DFT results

compound, symmetry, method, remark, result
Y-Mn-In compound Y₃Mn₂In₃, "P6̄2m, hexagonal", SevenNet-l3i5 (machine-learned potential), doubtful: it relaxed to a cell whose proportions differ from the given one's by over 8%, volume per atom 24.1 Å^3/atom
rubidium cadmium germanide (Rb₂CdGe), "Cmcm, orthorhombic", SevenNet-l3i5 (machine-learned potential), without LO-TO splitting, highest phonon wavenumber at q = 0 (without LO–TO splitting) 190 1/cm
HfGeO4, I41/amd, r2SCAN meta-GGA, -, calculated VBM–CBM gap 5.06 eV
magnesium titanium chloride (MgTiCl₆), "R3̄, rhombohedral", GW (G0W0 from r2SCAN), -, calculated VBM–CBM gap 4.13 eV
MnFe3Co3Pt, P4mm, r2SCAN meta-GGA, not the ground state, "near-Fermi-level density of states (DOS, window half-width ≈ 0.2 eV) 0.808 states/eV per atom; spin polarization P close to the Fermi level -61.25 %; largest on-site spin moment 3.611 μ_B"
beta-BeO, -, GLLB-SC, -, electron effective mass m* 0.59 m0
Pt₃GeS₄, "Pmm2, orthorhombic", N12, -, formation energy from the elements 0.03 eV atom⁻¹
InGa5P3As3, Pmm2, DFT (PBEsol), -, polycrystalline transverse sound velocity 3.005 km/s; Debye temperature (elastic) 353.3 K